polar o-Hf0.5Zr0.5O2 with 12.5% of the cations replaced by Sm and 3.12% of the O sites left vacant as compensation, stress-free, one quasi-random Hf14Zr14Sm4O62 cell; DFT-LDA (remark: not checked against measurements; the polar phase is strongly distorted); mean optical permittivity: 5.21
Hf0.5Zr0.5O2 in the tetragonal P42/nmc structure with Gd replacing 3.12% of the cations and F replacing 1.56% of the anions, stress-free, one quasi-random Zr16Hf15GdO63F cell; DFT (r2SCAN) (remark: not checked against measurements); mean optical permittivity: 4.85